Simulation summary

InAl2As3 (space group Cc, No. 9) / HSE06 / theoretical band gap 2.04 eV
CsGdTe2 (space group R-3m) / r2SCAN+rVV10 / theoretical band gap 1.59 eV
LaMnRuGe2 (space group I-4m2, No. 119) / r2SCAN / theoretical band gap 0.00 eV
Ra2YbBiO6 (space group Fm-3m, No. 225) / HSE06 / theoretical band gap 3.16 eV
Ti2F13 (space group P-1, No. 2) / HSE06 / theoretical band gap 0.32 eV
Ba2InIrO6 (space group C2/m, No. 12) / HSE06 / theoretical band gap 1.21 eV
Sr2CoWO6 (space group P-1) / HSE06 / theoretical band gap 3.19 eV
AgMgF6 (space group P-31c) / HSE06 / theoretical band gap 2.06 eV